compound	case	method	remark	result
F_i at the fcc Cu asymmetric Σ75 (3 -4 0)/(2 -11 10) GB (52.2° misorientation)	62 sites prescreened with a machine-learned potential, this one at rank 3 from the most stable, 1.04 solute atoms per square nanometre	LAK + Landauer transport	the same calculation in r2SCAN missed its lab check on pure metals' clean boundaries; may depend on the cell's size	excess specific resistance relative to the clean boundary 0.078 fΩ m²; specific resistance 0.280 fΩ m²; 1 − T̄ (T̄ = mean electron transmission probability) 24.6 %; areal Landauer conductance 0.8795 ×10¹⁵ S/m²
Ta at the Σ9 (114)[1-10] symmetric tilt grain boundary in bcc Mo	substitutional at Mo site, 2.37 solute atoms/nm²	r2SCAN + Landauer transport	this method missed its lab check on pure metals' clean boundaries; may not be converged	excess specific resistance relative to the clean boundary -0.046 fΩ m²; specific resistance 0.845 fΩ m²; 1 − T̄ (T̄ = mean electron transmission probability) 50.9 %; areal Landauer conductance 0.6029 ×10¹⁵ S/m²
S at a (11-21)[1-100] STGB in hcp Ru	substitutional at Ru site, 1.19 solute atoms/nm²	LAK + Landauer transport	the same calculation in r2SCAN missed its lab check on pure metals' clean boundaries; may not be converged	excess specific resistance relative to the clean boundary 0.128 fΩ m²; specific resistance 0.526 fΩ m²; 1 − T̄ (T̄ = mean electron transmission probability) 45.2 %; areal Landauer conductance 0.8598 ×10¹⁵ S/m²
B interstitial at the Σ5 (310)[001] symmetric tilt GB of CsCl-structured NiAl	GB solute coverage = 1.29 atoms nm⁻²	r2SCAN + Landauer transport	this method missed its lab check on pure metals' clean boundaries	excess specific resistance relative to the clean boundary 0.042 fΩ m²; specific resistance 0.616 fΩ m²; 1 − T̄ (T̄ = mean electron transmission probability) 38.1 %; areal Landauer conductance 0.6193 ×10¹⁵ S/m²
O_i at the fcc Rh asymmetric Σ75 (3 -4 0)/(2 -11 10) GB (52.2° misorientation)	164 sites prescreened with a machine-learned potential, this one at rank 52 from the most stable, 0.92 solute atoms per square nanometre	PBEsol + Landauer transport	the same calculation in r2SCAN missed its lab check on pure metals' clean boundaries; the solute changed the boundary's structure	excess specific resistance relative to the clean boundary 0 fΩ m²; specific resistance 0.423 fΩ m²; mean reflection coefficient for electrons arriving from the (3 -4 0) grain 49.8 %; mean reflection coefficient for electrons arriving from the (2 -11 10) grain 49.2 %; areal Landauer conductance 1.169 ×10¹⁵ S/m²
RuAl (CsCl prototype) with Al replaced by S at the Σ5 [001](310) STGB	GB solute coverage = 3.55 atoms nm⁻²	r2SCAN + Landauer transport	this method missed its lab check on pure metals' clean boundaries; may not be converged	excess specific resistance relative to the clean boundary 0.13 fΩ m²; specific resistance 2.52 fΩ m²; 1 − T̄ (T̄ = mean electron transmission probability) 76.7 %; areal Landauer conductance 0.3045 ×10¹⁵ S/m²